Simulation summary

r²SCAN gives Cu3Sn (space group Pm-3m) an average DOS within approximately ±0.2 eV of the Fermi level of 0.259 states/eV per atom and a mean Fermi speed of 11.54 10⁵ m/s.
GGA-PBEsol predicts that ErCd (space group Pm-3m) has an average DOS within approximately ±0.2 eV of the Fermi level of 8.294 states/eV per atom, a mean Fermi speed of 0.490 10⁵ m/s, a spin polarisation of the electronic states near the Fermi level of -92.69 % and a maximum site-projected spin moment of 2.385 Bohr magnetons.
GGA-PBEsol predicts that NdIr3B2 (space group P6/mmm) (-2.4% uniaxial strain along [11-20]) has an average DOS within approximately ±0.2 eV of the Fermi level of 1.401 states/eV per atom, a spin polarisation of the electronic states near the Fermi level of 77.32 %, a maximum site-projected spin moment of 3.028 Bohr magnetons and a strain energy of 8.114 meV/atom.
TPSS predicts that MnP-type PdSn has an average DOS within approximately ±0.2 eV of the Fermi level of 0.234 states/eV per atom.
DFT-LDA predicts that Ba2AsSbS6 (space group Fm-3m) has an average DOS within approximately ±0.2 eV of the Fermi level of 0.450 states/eV per atom.
r²SCAN gives NPr (space group Fm-3m) (under biaxial strain of -0.5% in the (001) plane) an average DOS within approximately ±0.2 eV of the Fermi level of 3.268 states/eV per atom, a mean Fermi speed of 0.500 10⁵ m/s, a spin polarisation of the electronic states near the Fermi level of 96.60 %, a maximum site-projected spin moment of 1.767 Bohr magnetons, a strain energy of 0.326 meV/atom and an average in-plane stress (σ_xx + σ_yy)/2 (tensile > 0) of 1.046 GPa.
r²SCAN gives HfTa2Nb2Si5 (space group R3m) an average DOS within approximately ±0.2 eV of the Fermi level of 0.448 states/eV per atom.
r²SCAN predicts that MoTiN2 (space group P-6m2) has an average DOS within approximately ±0.2 eV of the Fermi level of 0.557 states/eV per atom and a mean Fermi speed of 2.415 10⁵ m/s.
GGA-PBEsol predicts that Ag6ZnSn (space group Pmm2) (+2.4% biaxial strain in the (100) plane) has an average DOS within approximately ±0.2 eV of the Fermi level of 0.329 states/eV per atom and an average in-plane stress (σ_xx + σ_yy)/2 (tensile > 0) of 3.239 GPa.
DFT-LDA predicts that Bi3Ga5P2 (space group Imm2) (biaxially strained by -4.5% in the (100) plane, cell otherwise fixed) (remark: doubtful: the k-mesh, or the interpolation on it, may be too coarse) has an average DOS within approximately ±0.2 eV of the Fermi level of 0.061 states/eV per atom.
GGA-PBE predicts that BiNaO6Ru2 (space group Cmm2) has an average DOS within approximately ±0.2 eV of the Fermi level of 0.523 states/eV per atom and a relative total energy (P4mm phase taken as zero) of -1.22 meV/atom.
GGA-PBE predicts that PbScY (space group I4/mmm) (under biaxial strain of -1.5% in the (001) plane) has an average DOS within approximately ±0.2 eV of the Fermi level of 1.361 states/eV per atom, a strain energy of 5.109 meV/atom and an average in-plane stress (σ_xx + σ_yy)/2 (tensile > 0) of -1.966 GPa.